DFT results

| Formula | Case | Theory | Remark | Activation barrier from the adsorbed reactant [eV] |
|---|---|---|---|---|
| the reaction Ru(tmm)(CO)3* → Ru(CO)3* + tmm* on Ru(0001) precovered with 7.5 H per nm² | 1.59 nm² cell, tmm: trimethylenemethane | RPBE//rev-vdW-DF2 | an adsorbed state may be short-lived; DFT didn't follow the whole path | 0.59 |